{"formula": "P21/c-phase ZrO₂ with an uncompensated oxygen-vacancy concentration of 3.12% of oxygen sites", "case": "epitaxially constrained to the polar phase's -2% biaxially strained (001) plane, in its own most stable orientation, Zr₃₂O₆₂ cell", "xc": "HSE06 on r2SCAN+rVV10 geometries", "remark": "not checked against measurements", "calculated energy band gap (counting any defect levels) [eV]": 1.50}